{"formula": "TiSn3Se8", "sg": "P2/m, no. 10", "case": "+2.4% uniaxial strain along [100]", "xc": "r2SCAN+D3(BJ)", "D(E) averaged from about 0.4 eV below to about 0.4 eV above EF [states/eV per atom]": 0.231, "elastic strain energy [meV per atom]": 4.181, "axial stress under uniaxial loading (tensile positive) [GPa]": 2.153}